First-principles data

MoOCl4(ads) → MoCl4(ads) + O(ads) on Mo(321) at a H precoverage of 10.8 nm⁻² (surface cell area 1.11 nm²) was studied in optB88-vdW//rev-vdW-DF2 (remark: the same calculation in rev-vdW-DF2 missed its lab check on clean surfaces' barriers; it may split as it lands; the barrier may be too high, as the path starts above the reactants' lowest state; the layer rearranges into a higher form than its reference, and a lower one may exist; further bonds break past the saddle), where its activation energy from the adsorbed reactant equals 0.37 eV.